Calculated properties

crystal; symmetry; theory; remark; result
TiMoCN; R3m; WC; -; "density of states within about 0.2 eV of the Fermi energy 0.396 states/eV per atom; mean magnitude of the group velocity on the Fermi surface 5.173 10⁵ m/s"
Hf3N8Si3; Imm2, No. 44; MACE-MPA-0 (machine-learned potential); without LO-TO splitting; highest Γ-point phonon frequency 868 1/cm
vanadium tungsten cobalt carbide V3W6Co3C2; Imm2, No. 44; DFT-PBE; -; "length of lattice vector a 7.915 Å; b-axis length 7.962 Å; cell parameter along the c axis 11.26 Å"
diindium pentatelluride; I4/m, No. 87; DFT-PBEsol; -; bulk modulus 20 GPa